Calculated properties

RhV$_2$C (R3m) was studied in r2SCAN, where its reflectance (λ = 450 nm) equals 61 %, its reflectance (λ = 550 nm) equals 62 %, its reflectance (λ = 633 nm) equals 67 % and its reflectance (λ = 650 nm) equals 67 %.
LaRhAs (P-6m2) was studied in r2SCAN, where its reflectance (λ = 450 nm) equals 33 %, its reflectance (λ = 550 nm) equals 56 %, its reflectance (λ = 633 nm) equals 55 % and its reflectance (λ = 650 nm) equals 56 %.
Within r2SCAN, Ga$_2$Mo$_2$Ti (P4/mbm) is found to have a reflectance (λ = 450 nm) of 52 %, a reflectance (λ = 550 nm) of 49 %, a reflectance (λ = 633 nm) of 51 % and a reflectance (λ = 650 nm) of 51 %.
Within r2SCAN+rVV10, La$_2$GeP (Cmcm) is found to have a reflectance (λ = 450 nm) of 37 %, a reflectance (λ = 550 nm) of 37 %, a reflectance (λ = 633 nm) of 37 % and a reflectance (λ = 650 nm) of 37 %.
In$_8$AuSr$_2$ (P4/mmm) was studied in r2SCAN, where its reflectance (λ = 450 nm) equals 73 %, its reflectance (λ = 550 nm) equals 75 %, its reflectance (λ = 633 nm) equals 77 % and its reflectance (λ = 650 nm) equals 78 %.
Ir$_2$WTa (P4/mmm) was studied in r2SCAN, where its reflectance (λ = 450 nm) equals 54 %, its reflectance (λ = 550 nm) equals 53 %, its reflectance (λ = 633 nm) equals 49 % and its reflectance (λ = 650 nm) equals 48 %.
Within r2SCAN, Ir$_2$Nb$_2$Mg (P4/mbm) is found to have a reflectance (λ = 450 nm) of 54 %, a reflectance (λ = 550 nm) of 54 %, a reflectance (λ = 633 nm) of 54 % and a reflectance (λ = 650 nm) of 54 %.
Zr$_6$SiTe$_2$ (P-62m) was studied in r2SCAN, where its reflectance (λ = 450 nm) equals 42 %, its reflectance (λ = 550 nm) equals 61 %, its reflectance (λ = 633 nm) equals 64 % and its reflectance (λ = 650 nm) equals 63 %.
Within r2SCAN, Mo$_4$Nb$_3$ (R-3) is found to have a reflectance (λ = 450 nm) of 58 %, a reflectance (λ = 550 nm) of 56 %, a reflectance (λ = 633 nm) of 58 % and a reflectance (λ = 650 nm) of 59 %.
ZnRu$_3$Zr$_4$ (Pmmm) was studied in r2SCAN, where its reflectance (λ = 450 nm) equals 49 %, its reflectance (λ = 550 nm) equals 53 %, its reflectance (λ = 633 nm) equals 58 % and its reflectance (λ = 650 nm) equals 59 %.
Within r2SCAN, GaZn$_{16}$Mg$_2$ (R3m) is found to have a reflectance (λ = 450 nm) of 81 %, a reflectance (λ = 550 nm) of 80 %, a reflectance (λ = 633 nm) of 79 % and a reflectance (λ = 650 nm) of 78 %.
InYb$_2$ (Pnma) was studied in r2SCAN, where its reflectance (λ = 450 nm) equals 57 %, its reflectance (λ = 550 nm) equals 57 %, its reflectance (λ = 633 nm) equals 58 % and its reflectance (λ = 650 nm) equals 57 %.
Within r2SCAN, SnGaCuNiLa (P4/nmm) is found to have a reflectance (λ = 450 nm) of 44 %, a reflectance (λ = 550 nm) of 45 %, a reflectance (λ = 633 nm) of 51 % and a reflectance (λ = 650 nm) of 53 %.
Within r2SCAN, AgZr$_2$N (Cmcm) is found to have a reflectance (λ = 450 nm) of 46 %, a reflectance (λ = 550 nm) of 53 %, a reflectance (λ = 633 nm) of 56 % and a reflectance (λ = 650 nm) of 57 %.
Within r2SCAN, Y$_6$GeSi$_2$Se$_3$ (C2/m) is found to have a reflectance (λ = 450 nm) of 32 %, a reflectance (λ = 550 nm) of 34 %, a reflectance (λ = 633 nm) of 38 % and a reflectance (λ = 650 nm) of 38 %.
Within r2SCAN, Y2GeSi (Amm2) is found to have a reflectance (λ = 450 nm) of 46 %, a reflectance (λ = 550 nm) of 40 %, a reflectance (λ = 633 nm) of 41 % and a reflectance (λ = 650 nm) of 41 %.
Within r2SCAN, Bi$_2$NiMg$_4$ (I4/mcm) is found to have a reflectance (λ = 450 nm) of 58 %, a reflectance (λ = 550 nm) of 62 %, a reflectance (λ = 633 nm) of 67 % and a reflectance (λ = 650 nm) of 67 %.
TiTaNi4 (P4/mmm) was studied in r2SCAN, where its reflectance (λ = 450 nm) equals 63 %, its reflectance (λ = 550 nm) equals 52 %, its reflectance (λ = 633 nm) equals 47 % and its reflectance (λ = 650 nm) equals 46 %.
Within r2SCAN, MgPd4PtAs (P4/mmm) is found to have a reflectance (λ = 450 nm) of 55 %, a reflectance (λ = 550 nm) of 60 %, a reflectance (λ = 633 nm) of 63 % and a reflectance (λ = 650 nm) of 63 %.
Within r2SCAN, Ga$_2$InPt (Cmcm) is found to have a reflectance (λ = 450 nm) of 64 %, a reflectance (λ = 550 nm) of 68 %, a reflectance (λ = 633 nm) of 65 % and a reflectance (λ = 650 nm) of 65 %.
Within r2SCAN, ordered ScZr$_{0.5}$Ti$_{0.5}$N$_2$ (P2/m) is found to have a reflectance (λ = 450 nm) of 17 %, a reflectance (λ = 550 nm) of 11 %, a reflectance (λ = 633 nm) of 52 % and a reflectance (λ = 650 nm) of 58 %.
Ti$_2$Hf$_3$Ge$_3$ (P6$_3$/mcm) was studied in r2SCAN, where its reflectance (λ = 450 nm) equals 53 %, its reflectance (λ = 550 nm) equals 54 %, its reflectance (λ = 633 nm) equals 51 % and its reflectance (λ = 650 nm) equals 50 %.
ScPdAu4 (C2/m) was studied in r2SCAN, where its reflectance (λ = 450 nm) equals 52 %, its reflectance (λ = 550 nm) equals 51 %, its reflectance (λ = 633 nm) equals 52 % and its reflectance (λ = 650 nm) equals 53 %.
Within r2SCAN, Al$_3$MnSr (Pm-3m) is found to have a reflectance (λ = 450 nm) of 43 %, a reflectance (λ = 550 nm) of 52 %, a reflectance (λ = 633 nm) of 43 % and a reflectance (λ = 650 nm) of 42 %.